Formula & Symmetry & System & Functional & Result \\
\hline
Sc5As2Se2 & Cmce & V substituting for Sc (next to 4 As and 2 Se), 1 in 20 & r²SCAN & substitution energy 1.35 eV \\
CsNaGeF₆ & C2 & - & HSE & onset of strong absorption (10 per μm) 9.289 eV; reflectance at 589 nm 2.195 %; refractive index at 589 nm 1.348; extinction coefficient at 589 nm 0.000; refractive index at 193 nm 1.410; extinction coefficient at 193 nm 0.000 \\